crystal & case & theory & remark & ΔE for detaching one adatom to infinite separation on the surface [eV] \\
\hline
a 4-atom Al cluster on β-Si3N4(10-10) with 4.5 NH2 and 4.5 NH per nm² & lowest form found, unreacted with the surface & rev-vdW-DF2 & the same calculation in r2SCAN+rVV10 missed its lab check; may include a change of the surface itself; an atom lies within the surface & 1.59 \\
Cu_4 on clean GaAs(110) & lowest-energy isomer identified, without surface reaction & rev-vdW-DF2 & the same calculation in r2SCAN+rVV10 missed its lab check; an atom lies within the surface; includes a change of depth between the clusters; the intact adatom is only metastable; rests on an intact structure that is metastable against reacting with the surface & 1.13 \\